Simulation summary

DFT-r2SCAN run on SrCu2Ga2Al in Cmcm, No. 63 finished: absorption cross section per particle volume (C_abs/V) for a small sphere immersed in water, 400 to 700 nm = 12 μm²/μm³, absorption cross section per particle volume (C_abs/V) for a small sphere immersed in water, 700 to 1350 nm = 3.6 μm²/μm³
r²SCAN+rVV10 run on NaYSnCl6 in P-31c, No. 163 finished: average electron effective mass = 1.30 m0